DFT results

| Compound | System | Theory | E_form [eV] |
|---|---|---|---|
| antifluorite dipotassium monoxide | neutral potassium vacancy defect, K-rich limit | r2SCAN+rVV10 | 2.0 |